DFT results

Compound, Space group, Functional, Remark, Formation energy from the elements [eV/atom]
ZnZr2Sn, I4/mmm, LDA, -, -0.5
tetragonal Sr3PbO4, #107, rVV10, -, -2.3
tetragonal InGa2Ge, #123, GGA-PBEsol, -, 0.1
Ba2AlTaO6, P4/mmm, MS-PBEl, doubtful: it includes the strain energy of another functional's geometry, -2.9
tetragonal MgYScNi2, #119, mBEEF, doubtful: it includes the strain energy of another functional's geometry, -0.3
orthorhombic Ba2Ti3MnAs4O2, #69, GGA-PBEsol, -, -1.5
Ba2Ga, I4/mmm, vdW-DF2, -, -0.3
rhombohedral Ir3Sn2Pb, #155, PET-OMAD-S (machine-learned potential), -, 0.0
orthorhombic Al2BP3, #44, GGA-PBEsol, -, -0.4
cubic Cu3HgAl8, #221, PET-OMat-S (machine-learned potential), -, -0.1
cubic ZrAgGa, #216, GGA-PBEsol, -, -0.2
Mg2CdZn3S6, P3m1, r2SCAN+rVV10, doubtful: it includes the strain energy of another functional's geometry, -1.1
tetragonal Hf3Ru2Pt, #123, SOGGA, -, -0.8
TaTi5C4Si2, P3m1, SevenNet-l3i5 (machine-learned potential), -, -0.9
orthorhombic Ca3VN3, #63, optB88-vdW, -, -1.3
Cd8S2Te5Se, P1, r2SCAN+SOC, doubtful: it includes the strain energy of another functional's geometry, -0.6
Al2PbBr6, R3, rSCAN, doubtful: it includes the strain energy of another functional's geometry, -1.2
tetragonal LiSrP, #129, PET-MAD-S 1.6 (machine-learned potential), -, -1.2
trigonal RbNaPH, #156, WC, -, -0.4
CaPtSiN, P4/nmm, MS-PBEl, -, -1.0
FrTlIBr, P2/m, mBEEF, -, -1.4
trigonal Ga2AlPSb2, #156, r2SCAN-L, doubtful: it includes the strain energy of another functional's geometry, -0.3
CsKPdCl4, Pmmm, LDA, -, -1.7
trigonal Cd3Zn3S2Te4, #156, PET-OMAD-S (machine-learned potential), -, -0.4
orthorhombic Zn2GeO4, #65, optB88-vdW, -, -1.6
tetragonal Ca4AgZn, #123, MS2, doubtful: it includes the strain energy of another functional's geometry, -0.1
cubic MgHfPtPd, #216, r²SCAN, -, -0.9
monoclinic SrLaAgS3, #12, MS-B86bl, -, -1.6
ScGaN2, Pmc21, r²SCAN, doubtful: it includes the strain energy of another functional's geometry, -1.2
cubic ZrIrCoAl, #216, RPA@PBEsol, doubtful: it includes the strain energy of another functional's geometry, -0.7
monoclinic ordered Ag2Si0.5Ge0.5Se3, #8, BLYP, doubtful: it includes the strain energy of another functional's geometry, -0.2
orthorhombic HgBe4Se4Te, #44, LAK, doubtful: it includes the strain energy of another functional's geometry, -0.5